formula  system  method  remark  result
a-SiO<sub>2</sub> slab with 4.1 surface OH per nm²  reaction O-H* + HfCp2Me2 → O-Hf(C5H5)2Me* + CH4 (HfCp2Me2 = bis(cyclopentadienyl)dimethylhafnium) at a full inhibitor layer of trimethoxy(propyl)silane (bound by Si(nPr)(OMe)3 + H* → SiC5H13O2* + CH4O; 2.8 per nm²), 1.45 nm² surface unit cell  rev-vdW-DF2//r²SCAN+rVV10  not checked against measurements; from a constrained structure, not a true saddle; one patch of a glass that a learned potential made; the slab has a lower form  ΔE<sub>TS</sub> (vs. separated reactants) 4.40 eV; E<sub>a</sub> from the adsorbed state 4.97 eV; E<sub>TS</sub>(inhibited) − E<sub>TS</sub>(uninhibited), each at its best site 5.13 eV
free-standing (11-20) film of 4 cation layers cut from hexagonal (P-3m1) La2O3  indexed with a = 3.9 Å, b = 3.9 Å, c = 6.1 Å, no adsorbates  one-shot HSE06 on r²SCAN+rVV10 orbitals and geometries  not checked against measurements; the k-mesh can miss a band edge  electron affinity E<sub>vac</sub> − E<sub>C</sub> (bulk E<sub>C</sub>, avg. of both faces) -0.40 eV
Si(SiH<sub>3</sub>)<sub>3</sub>-Br(aq)  pre-attack state, target bond denoted by the dash  ωB97M-V/SMD//B3LYP-D4  -  Wiberg bond index of the Si–Br bond to the leaving group 0.86; IAO partial charge of the central Si 0.14 e; IAO-derived partial atomic charge on the Br being displaced -0.32 e; E<sub>HOMO</sub> -9.547 eV; orbital energy of the possibly diffuse LUMO 0.407 eV
a-InGaZnO<sub>4</sub> at a low density of 4.75 g/cm³  O atom (neighbours Ga at 1.81 Å (which has 3 O), Zn at 1.94 Å (4 O), In at 2.13 Å (5 O); 3.21 Å from the defect) at an O vacancy holding two H (charge +1; as H2; the missing O was bonded to 2 In, 1 Ga and 1 Zn; nearest metals Zn at 2.2 Å, Ga at 2.3 Å, In at 2.6 Å, In at 2.6 Å and Ga at 3.2 Å)  HSE06 on r²SCAN geometries  not checked against measurements; a learned potential made the glass; this form is never the stable one in HSE06  isotropic ¹⁷O hyperfine constant a<sub>iso</sub> -26.6 MHz; smallest-magnitude principal value of the ¹⁷O hyperfine tensor -18.3 MHz; oxygen-17 principal hyperfine parameter A of intermediate magnitude -18.5 MHz; largest-magnitude principal value of the ¹⁷O hyperfine tensor -43.0 MHz
bare rutile SnO2(110)  recoil ejection of O from the surface, kick along the outward normal to the O atom, which has 2 O-Sn bonds to the surface and is outermost, 1.29 nm² cell at 0 K  PBEsol on r²SCAN geometries  not checked against measurements; not converged with the k-mesh  energy to remove a neutral O atom to infinity without relaxation 5.63 eV
gaseous Mo(NtBu)Cl⁻  triplet, anion of: (tert-butylimido)chloromolybdenum  ωB97M-V//ωB97X-D3(BJ)  the singlet is spin-contaminated, so the true gap is probably about twice this  singlet–triplet splitting ΔE<sub>ST</sub> (singlet minus triplet, no ZPE) 0.43 eV
CH<sub>2</sub> on the bare p(2×2)-reconstructed Si(100) surface with buckled dimers  not dissociated, surface concentration 0.85E14 cm-2  r²SCAN+rVV10  -  net charge of the adsorbed species by Bader partitioning -1.35 e; vacuum level shift upon adsorption -0.28 eV; absolute net spin population of the adsorbate from Hirshfeld analysis 0.00 μB
dissociation of BH<sub>2</sub>OC(CF<sub>3</sub>)(CHC(CF<sub>3</sub>)(O))* into hfac* and BH<sub>2</sub>* on the Rh(111) surface  hfac: hexafluoroacetylacetonate  optB88-vdW//rev-vdW-DF2  the same calculation in rev-vdW-DF2 missed its lab check; a bond is so stretched that an adsorbate may be little more than its pieces; the barrier may be far too high, as the path may not begin at the reactant's lowest pose  activation energy from the adsorbed reactant 0.68 eV